When trigonal Ba3Zn2 (P-3m1, No. 164) is calculated with DFT (PBEsol), the lowest optical phonon at the zone centre (negative if imaginary) is 49.13 cm⁻¹. When orthorhombic CGeSi2 (Fmm2, No. 42) (ε_[001] = -1.6%, uniaxial) is calculated with GFN1-xTB (tight binding), the lowest optical phonon at the zone centre (negative if imaginary) is 132.3 cm⁻¹. We ran DFT-LDA on orthorhombic CsHO (Cmc21, No. 36) (biaxially strained by -3% in the (001) plane) (remark: without LO-TO splitting) and found that its highest zone-center phonon frequency is 2908 cm⁻¹. We ran hybrid DFT (HSE06) on orthorhombic cadmium orthostannate (Pbam, No. 55) (under +1.2% shear between [001] and [010]) and found that its theoretical smallest direct gap is 2.115 eV, its energy relative to the unstrained cell is 0.321 meV/atom and its shear stress is 0.675 GPa. When AgYPd2 (P4/mmm) is calculated with hybrid DFT (HSE06), the bulk modulus is 103 GPa. When monoclinic yttrium selenide fluoride (C2/m, No. 12) is calculated with DFT-LDA, the theoretical band gap is 1.55 eV. When monoclinic ordered Cs0.25Na0.25K0.5I (P2/m, No. 10) is calculated with DFT-LDA, the hole mass (harmonic mean over directions) is 0.849 m_e. We ran MACE-MPA-0 (machine-learned potential) on tetragonal AsO5Ta (P4/nmm, No. 129) (remark: without LO-TO splitting) and found that its highest zone-center phonon frequency is 974 cm⁻¹. We ran PET-MAD-S 1.6 (machine-learned potential) on L12 Rh3Zr (biaxially strained by +3.6% in the (111) plane) and found that its energy relative to the unstrained cell is 47.78 meV/atom and its mean in-plane stress, positive in tension is 12.78 GPa. When tetragonal Au2LaTiZn (I-4m2, No. 119) is calculated with OFR2, the formation energy is -0.52 eV per atom. When tetragonal HfO4V (I41md, No. 109) is calculated with DFT (r2SCAN), the lattice constant a is 6.635 Å, the lattice constant c is 6.088 Å, the density is 7.271 g/cm³ and the mean distance to the nearest neighbour is 1.936 Å. We ran DFT (r2SCAN) on gamma-CuTi (biaxially strained by -1.5% in the (110) plane) and found that its density of states within about 0.2 eV of the Fermi level is 0.556 states/eV per atom, its mean Fermi velocity is 4.038 10⁵ m/s, its energy relative to the unstrained cell is 5.728 meV/atom and its mean in-plane stress, positive in tension is -4.646 GPa. When tetragonal AgInTaZn (P4mm, No. 99) (same cell size and shape as ZrAgZnIn) is calculated with HISS, the theoretical band gap is 0.00 eV. When hexagonal AsClS (P63mc, No. 186) is calculated with HSE06+D3(BJ), the theoretical band gap is 2.02 eV. When orthorhombic ordered Ta1.5Nb0.5Rh2In (Amm2, No. 38) (biaxially strained by -0.8% in the (010) plane) is calculated with hybrid DFT (HSE06), the volume is 16.7 Å³ per atom. We ran DFT (r2SCAN) on BaCd2O3 (P-3m1) and found that its volume is 15.4 Å³ per atom.